Simulation summary

With HSE06 on r²SCAN geometries, we obtain for an O atom (neighbours Ga at 1.88 Å (which has 4 O), Ga at 1.88 Å (4 O), Ga at 2.03 Å (5 O); 3.34 Å from the defect) at an O vacancy (charge 0; the missing O was bonded to 2 Ga and 2 Zn; nearest metals Zn at 2.1 Å, Ga at 2.2 Å, Ga at 2.2 Å, Zn at 2.3 Å and Ga at 3.5 Å) in amorphous Ga-Zn oxide (Ga:Zn = 2:1) (remark: such values missed their lab check; a learned potential made the glass) an oxygen-17 quadrupolar coupling C_Q of 5.78 MHz and an electric-field-gradient (EFG) asymmetry η of 0.11.
With LAK on r²SCAN geometries, we obtain for an O atom (bonded to 4 Zn; 3.36 Å from the defect) at an O vacancy (charge +2; the missing O was bonded to 1 In and 3 Zn; nearest metals Zn at 2.4 Å, Zn at 2.5 Å, Zn at 2.7 Å, Zn at 3.1 Å and In at 3.1 Å) in amorphous ternary oxide containing indium and zinc in a mole ratio of 1 to 5 (remark: such values missed their lab check; a learned potential made the glass; includes a lasting rearrangement of the glass; the sign means little, as η is near 1) an oxygen-17 quadrupolar coupling C_Q of -2.44 MHz.
Calculations on an O atom (bonded to 1 In and 3 Zn; 3.04 Å from the defect) at interstitial H (charge +1; as a hydroxyl; nearest metals Zn at 2.2 Å, In at 2.5 Å, In at 2.7 Å, Zn at 2.8 Å and Zn at 2.9 Å) in amorphous ternary oxide containing indium and zinc in a mole ratio of 1 to 2 with r²SCAN (remark: such values missed their lab check; a learned potential made the glass) yield an oxygen-17 quadrupolar coupling C_Q of -2.24 MHz and an electric-field-gradient (EFG) asymmetry η of 0.73.
With HSE06 on r²SCAN geometries, we obtain for an O atom (bonded to 1 In, 1 Ga and 1 Zn; 2.65 Å from the defect) at interstitial H (charge -1; as a hydroxyl; nearest metals Ga at 2.3 Å, In at 2.5 Å, Ga at 2.5 Å, In at 2.6 Å and In at 2.9 Å) in amorphous oxide with a metal composition of In:Ga:Zn = 3:2:1 (remark: such values missed their lab check; a learned potential made the glass; metals trap two of the electrons, and in HSE06 such forms are almost never as stable as charge +1; includes a lasting rearrangement of the glass) an oxygen-17 quadrupolar coupling C_Q of 4.30 MHz.
With LAK on r²SCAN geometries, we obtain for an O atom (bonded to 3 In and 1 Zn; 3.53 Å from the defect) at interstitial H (charge +1; as a hydroxyl; nearest metals In at 2.5 Å, Ga at 2.6 Å, Zn at 2.6 Å, In at 2.6 Å and In at 2.7 Å) in amorphous oxide with a metal composition of In:Ga:Zn = 3:1:1 (remark: such values missed their lab check; a learned potential made the glass) an oxygen-17 quadrupolar coupling C_Q of -1.29 MHz.
With HSE06 on r²SCAN geometries, we obtain for an O atom (bonded to 1 In and 2 Ga; to 2 In and 2 Ga without the defect; 3.57 Å from the defect) at an O vacancy holding one H (charge -1; as H on metal; the missing O was bonded to 1 In and 2 Ga; nearest metals In at 1.8 Å, Ga at 1.8 Å, Ga at 2.4 Å, Ga at 3.2 Å and Ga at 3.3 Å) in amorphous oxide with a metal composition of In:Ga:Zn = 1:4:1 (remark: such values missed their lab check; a learned potential made the glass; metals trap two of the electrons, and in HSE06 such forms are almost never as stable as charge +1) an oxygen-17 quadrupolar coupling C_Q of 3.37 MHz.
With r²SCAN, we obtain for an O atom (bonded to 1 In and 2 Ga at 1.88 to 2.21 Å) in amorphous ternary oxide containing indium and gallium in a mole ratio of 1 to 2 (quenched structure 6, no defects) (remark: such values missed their lab check; a learned potential made the glass) an oxygen-17 quadrupolar coupling C_Q of 6.24 MHz and an electric-field-gradient (EFG) asymmetry η of 0.24.
With r²SCAN, we obtain for an O atom (bonded to 1 In and 3 Ga; to 1 In and 2 Ga without the defect; 3.89 Å from the defect) at interstitial H (charge -1; as a hydroxyl; nearest metals In at 2.4 Å, In at 2.5 Å, In at 2.5 Å, In at 2.9 Å and Ga at 3.2 Å) in amorphous ternary oxide containing indium and gallium in a mole ratio of 2 to 1 (remark: such values missed their lab check; a learned potential made the glass; it may ionize in a larger cell; metals trap two of the electrons, and in HSE06 such forms are almost never as stable as charge +1; includes a lasting rearrangement of the glass) an oxygen-17 quadrupolar coupling C_Q of 3.44 MHz and an electric-field-gradient (EFG) asymmetry η of 0.68.
Calculations on an O atom (bonded to 3 Ga; 1.75 Å from the defect) at an O vacancy with one H 3.9 Å away (charge +1; as H on metal; the missing O was bonded to 3 Ga; the metals nearest to the vacant site are Ga at 1.8 Å, Ga at 2.1 Å, Ga at 2.4 Å, Ga at 2.9 Å and Ga at 3.2 Å) in amorphous ternary oxide containing gallium and zinc in a mole ratio of 5 to 1 with LAK on r²SCAN geometries (remark: such values missed their lab check; a learned potential made the glass) yield an oxygen-17 quadrupolar coupling C_Q of 4.93 MHz.
Calculations on an O atom (bonded to 3 Ga; 2.88 Å from the defect) at an O vacancy with two H 4.0 and 5.8 Å away (charge +2; as one H on metal and a hydroxyl; the missing O was bonded to 3 Ga; the metals nearest to the vacant site are Ga at 2.1 Å, Ga at 2.2 Å, Ga at 2.6 Å, Ga at 2.8 Å and Ga at 3.0 Å) in amorphous ternary oxide containing indium and gallium in a mole ratio of 1 to 5 with HSE06 on r²SCAN geometries (remark: such values missed their lab check; a learned potential made the glass; includes a lasting rearrangement of the glass) yield an oxygen-17 quadrupolar coupling C_Q of 6.84 MHz.
Calculations on an O atom (of a hydroxyl; neighbours Ga at 1.98 Å (which has 5 O), Zn at 1.98 Å (4 O), Zn at 2.00 Å (4 O); H at 1.019 Å; 1.02 Å from the defect) at interstitial H (charge +1; as a hydroxyl; nearest metals Zn at 2.3 Å, Ga at 2.3 Å, Zn at 2.4 Å, Ga at 2.6 Å and Ga at 2.6 Å) in amorphous Ga-Zn oxide (Ga:Zn = 1:1) with LAK on r²SCAN geometries (remark: such values missed their lab check; a learned potential made the glass) yield an oxygen-17 quadrupolar coupling C_Q of -3.17 MHz and an electric-field-gradient (EFG) asymmetry η of 0.17.
With HSE06 on r²SCAN geometries, we obtain for an O atom (bonded to 1 In, 1 Ga and 1 Zn; 2.79 Å from the defect) at an O vacancy with one H 3.0 Å away (charge -1; as H on metal; the missing O was bonded to 1 In and 2 Zn; the metals nearest to the vacant site are In at 1.5 Å, Zn at 1.7 Å, Zn at 2.6 Å, Ga at 3.1 Å and Zn at 3.1 Å) in amorphous oxide with a metal composition of In:Ga:Zn = 1:1:4 (remark: such values missed their lab check; a learned potential made the glass; metals trap two of the electrons, and in HSE06 such forms are almost never as stable as charge +1) an oxygen-17 quadrupolar coupling C_Q of 4.30 MHz.
Calculations on an O atom (bonded to 1 Ga and 3 Zn at 1.86 to 2.19 Å) in amorphous Ga-Zn oxide (Ga:Zn = 1:2) (defect-free, quenched sample 7) with HSE06 on r²SCAN geometries (remark: such values missed their lab check; a learned potential made the glass; the sign means little, as η is near 1) yield an oxygen-17 quadrupolar coupling C_Q of 3.28 MHz.
Calculations on an O atom (bonded to 1 In and 2 Ga; 2.52 Å from the defect) at an O vacancy holding two H (charge +2; as one H on metal and a hydroxyl; the missing O was bonded to 2 In and 1 Ga; nearest metals Ga at 1.8 Å, In at 2.1 Å, In at 2.5 Å, Ga at 2.9 Å and Zn at 3.1 Å) in amorphous In-Ga-Zn oxide (In:Ga:Zn = 2:3:1) with r²SCAN (remark: such values missed their lab check; a learned potential made the glass) yield an oxygen-17 quadrupolar coupling C_Q of 6.16 MHz and an electric-field-gradient (EFG) asymmetry η of 0.43.
With LAK on r²SCAN geometries, we obtain for an O atom (bonded to 2 In, 1 Ga and 1 Zn; to 2 In and 1 Ga without the defect; 1.76 Å from the defect) at an O vacancy holding one H (charge -1; as H on metal; the missing O was bonded to 2 In, 1 Ga and 1 Zn; nearest metals Zn at 2.0 Å, In at 2.2 Å, In at 2.3 Å, Ga at 2.5 Å and Ga at 3.3 Å) in amorphous oxide with a metal composition of In:Ga:Zn = 4:1:1 (remark: such values missed their lab check; a learned potential made the glass; it may ionize in a larger cell; metals trap two of the electrons, and in HSE06 such forms are almost never as stable as charge +1) an oxygen-17 quadrupolar coupling C_Q of -2.25 MHz.
Calculations on an O atom (bonded to 3 In; 3.11 Å from the defect) at an O vacancy with one H 3.3 Å away (charge -1; as H on metal; the missing O was bonded to 3 In; the metals nearest to the vacant site are In at 1.4 Å, In at 1.9 Å, In at 2.3 Å, In at 3.1 Å and In at 3.8 Å) in amorphous In2O3 with r²SCAN (remark: such values missed their lab check; a learned potential made the glass; metals trap two of the electrons, and in HSE06 such forms are almost never as stable as charge +1) yield an oxygen-17 quadrupolar coupling C_Q of 5.22 MHz and an electric-field-gradient (EFG) asymmetry η of 0.48.